Simulation summary

When a (001)-oriented surface of V3B3C (Cmcm) (7.4 Å film) is calculated with r2SCAN+D3(BJ), the computed energy band gap is 0.00 eV.

When a (010)-oriented surface of Pb4O2SBr2 (C2/m) (8.1 Å film) is calculated with hybrid DFT (HSE06), the computed energy band gap is 2.88 eV.

When a (101)-oriented surface of CoPt (I41/amd) (10.0 Å film) is calculated with hybrid DFT (HSE06), the computed energy band gap is 0.00 eV. In the lab, bulk CoPt (phase not stated) shows a band gap of 0 eV (metallic, no gap).

When Cd4TeSe2S (Pm) is calculated with DFT (r2SCAN), the computed energy band gap is 0.86 eV.

When a (100)-oriented surface of RbNa2SbO4 (I-42m) (11.9 Å film) is calculated with DFT-PBEsol, the computed energy band gap is 2.44 eV.

When beta-HfMo2O8 (C2/c) is calculated with hybrid DFT (HSE06), the computed energy band gap is 4.40 eV.

We ran DD-RSH-CAM on BaSrMgSi2O7 (P21) and found that its computed energy band gap is 8.54 eV.

When Sc5Al3 (P4/mmm) is calculated with v2-sregTM, the computed energy band gap is 0.00 eV.

We ran DFT-PBEsol on Ag5Cu (P4/mmm) and found that its computed energy band gap is 0.00 eV.

When a (110)-oriented surface of Nb8Mo (I4/mmm) (13.8 Å film) is calculated with hybrid DFT (HSE06), the computed energy band gap is 0.00 eV.

We ran DFT (LDA) on a (001)-oriented film of ScAs (about 14 Å thick) and found that its computed energy band gap is 0.00 eV.

We ran SG4 on a (100)-oriented surface of Sc5Co2In4 (Pbam) (11.2 Å film) and found that its computed energy band gap is 0.00 eV.

When a (001)-oriented surface of LiLaGe2 (Pnma) (21.5 Å film) is calculated with hybrid DFT (HSE06), the computed energy band gap is 0.00 eV.

We ran hybrid DFT (HSE06) on NiRe2O8 (P-3m1) (remark: doubtful: the run may have ended in a false, metastable or unconverged electronic or spin state) and found that its computed energy band gap is 4.92 eV.

When a (100)-oriented surface of Cu2InAlS4 (I-42m) (8.1 Å film) is calculated with hybrid DFT (HSE06), the computed energy band gap is 1.53 eV.

We ran DFT (r2SCAN) on a (100)-oriented surface of SrYSe2F (P4/nmm) (8.1 Å film) and found that its computed energy band gap is 1.12 eV.